Crystal  Symmetry  Theory  Result
Cu2Sb-type manganese aluminum germanide  P4/nmm  r2SCAN, with faces that a learned potential relaxed and DFT didn't  formation energy of a 5 nm particle, from slabs that a learned potential relaxed and DFT didn't -0.019 eV per atom
monoclinic Be2B2PN5  C2  TASK  calculated excess of the least direct gap over the band gap in TASK 0.33 eV